First-principles data

chalcopyrite CuInS2 in I-42d, Pd substituting for In, 1 in 8
functional: PBEsol
remark: doubtful
substitution energy: 1.39 eV

tungsten diphosphide (WP2) in Cmc2_1, Bi substituting for W (Bi_W), sublattice concentration 1/12
functional: optB86b-vdW
remark: doubtful: it includes the strain energy of another functional's geometry
substitution energy: 5.11 eV

NaGaGeO4 in I-4, Cd substituting for Ga (Cd_Ga), sublattice concentration 1/5
functional: PET-OMat-S (machine-learned potential)
substitution energy: 3.72 eV

ScIrRh6 in Fm-3m, Lu substituting for Sc, 1 in 4
functional: r²SCAN+SOC
remark: doubtful: it includes the strain energy of another functional's geometry
substitution energy: 0.46 eV

MnAlF5 in Cmcm, Li substituting for Mn, 1 in 6
functional: r²SCAN
substitution energy: 0.27 eV

B4P2AsSb in P-4m2, Te substituting for As, 1 in 8
functional: PBEsol+D3(BJ)
remark: doubtful: it includes the strain energy of another functional's geometry
substitution energy: 2.18 eV

GeSi7 in P-4m2, Bi substituting for Ge (Bi_Ge), sublattice concentration 1/4
functional: PET-MAD-S 1.6 (machine-learned potential)
substitution energy: 1.53 eV

AlB2-type MnB2 in P6/mmm, Zn substituting for Mn, 1 in 8
functional: LDA
remark: doubtful: it includes the strain energy of another functional's geometry
substitution energy: 3.42 eV

wolframite-type scandium niobate in P2/c, Ba substituting for Sc (Ba_Sc), sublattice concentration 1/4
functional: HSE06
substitution energy: 5.87 eV

Pb3S2Te in P-1, Sb substituting for Te, 1 in 4
functional: r²SCAN+rVV10
remark: doubtful: it includes the strain energy of another functional's geometry
substitution energy: 1.53 eV

sodium indium rhodium oxide Na2InRhO4 in P2/m, Ca substituting for Na (Ca_Na) (site 1 of 2), sublattice concentration 1/8
functional: N12
remark: doubtful: it includes the strain energy of another functional's geometry
substitution energy: -0.97 eV

barium silver antimonide BaAg2Sb2 in Cmme, Ca substituting for Ba (Ca_Ba), sublattice concentration 1/6
functional: r²SCAN
substitution energy: 1.04 eV

hafnium telluride Hf5Te4 in I4/m, Na substituting for Hf (Na_Hf) (12-fold site), sublattice concentration 1/15
functional: SevenNet-l3i5 (machine-learned potential)
substitution energy: 1.70 eV

strontium calcium niobium oxide SrCaNb2O6 in I-42m, Mg substituting for Ca (Mg_Ca), sublattice concentration 1/4
functional: r²SCAN+SOC
substitution energy: 2.38 eV

W3Si5C8 in Cm, Al substituting for Si (site 5 of 5), 1 in 10
functional: MACE-MPA-0 (machine-learned potential)
remark: doubtful: it relaxed to a cell whose proportions differ from the given one's by over 8%
substitution energy: 0.08 eV

NbSeO5 in P1, Sc substituting for Nb (Sc_Nb) (6-fold site), sublattice concentration 1/4
functional: r²SCAN
substitution energy: 0.50 eV

stannite CZGSe in I-42m, Al substituting for Zn (Al_Zn), sublattice concentration 1/4
functional: PBEsol
substitution energy: -0.07 eV

zinc vanadium oxide ZnV2O4 in Fd-3m, Cu substituting for vanadium (Cu_V), sublattice concentration 1/8
functional: r²SCAN
remark: not the ground state; doubtful: it includes the strain energy of another functional's geometry
substitution energy: 3.86 eV

θ-manganese mononitride in I4/mmm, Sb substituting for Mn (Sb_Mn), sublattice concentration 1/16
functional: PBEsol
substitution energy: 3.97 eV

stannite Cu2CdGeSe4 in I-42m, Sc substituting for Cd, 1 in 5
functional: r²SCAN
substitution energy: -1.58 eV

Sc4Pd2CuGa intermetallic in R-3m, Al substituting for Ga (Al_Ga), sublattice concentration 1/4
functional: r²SCAN+D3(BJ)
substitution energy: 0.46 eV

BaMg5Au2 intermetallic in Immm, In substituting for Mg (In_Mg) (2-fold site), sublattice concentration 1/20
functional: HSE06
remark: doubtful: it includes the strain energy of another functional's geometry
substitution energy: -0.20 eV

L12 Fe3Pt, W substituting for Pt (W_Pt), sublattice concentration 1/8
functional: rMS-RPBEl
remark: doubtful: it includes the strain energy of another functional's geometry
substitution energy: 2.05 eV

Ga6N3P2As in Pm, Cd substituting for Ga (Cd_Ga) (site 4 of 6), sublattice concentration 1/12
functional: r²SCAN
substitution energy: 1.76 eV